{"compound": "Ga2SiSe", "space_group": "I-42d, no. 122", "system": "+4.5% [100]/[001] shear strain", "method": "hybrid DFT (HSE06)", "remark": "doubtful: two programs disagree under PBEsol", "shortest distance from Ga to its first shell of neighbours [Å]": 2.372}